HSE06 predicts that monoclinic ordered HgS0.25Se0.75 [#6] has a theoretical E_gap of 0.00 eV.
r2SCAN+D3(BJ) predicts that rhombohedral SnGaAlI6 [#146] (under uniaxial strain of +0.5% in the [1-100] direction) (remark: without LO-TO splitting) has a maximum zone-center phonon frequency (no LO-TO splitting) of 375 cm⁻¹.
r²SCAN predicts that monoclinic InNaRb2Br4 [#10] has an average nearest-neighbor distance at the 6-coordinate Na site of 3.138 Å.
r²SCAN gives triclinic NaGe2H3O5 [#1] an electron effective mass of 0.52 m_0.
r2SCANh predicts that rhombohedral Cd4HgSTe4 [#160] (biaxial ε_∥ = +0.8%, (0001) plane) has a theoretical E_gap of 0.79 eV.
r²SCAN predicts that Rh3Sn [Fmmm] has a unit-cell parameter a of 5.645 Å, a length of lattice vector b of 5.648 Å, a c lattice constant of 7.580 Å, a ρ of 11.75 g/cc, an average nearest-neighbor distance ⟨d_NN⟩ of 2.752 Å and an average distance d_avg from Sn to the 12 nearest atoms of 2.776 Å.
PET-OMat-S (machine-learned potential) predicts that orthorhombic CdLa2O2 [#69] has an average volume per atom of 23.1 A^3/atom.
r²SCAN gives tetragonal Ga4Cu2Fe [#139] (biaxial ε_∥ = -2%, (100) plane) a lowest optical phonon frequency at Γ (imaginary shown as negative) of 63.72 cm⁻¹.